shorted capacitor of polar (Pca21) Hf0.5Zr0.5O2 (001) on Ti-ended TiN(111) and under Al(111), 8 cation planes thick, ordered alloy, rock-salt TiN and fcc Al strained to fit the film, abrupt single-domain model, polarization counted from cubic fluorite, polarized toward the top interface by TASK on r2SCAN+rVV10 geometries (remark: the same calculation in HSE06 missed its lab check; the top electrode is strained by up to 6.9%; an electrode reconstructed) => electron barrier (interface that the polarization points away from) 1.31 eV, electron barrier (interface that the polarization points toward) 2.10 eV, hole barrier (interface that the polarization points away from) 4.04 eV, hole barrier (interface that the polarization points toward) 3.26 eV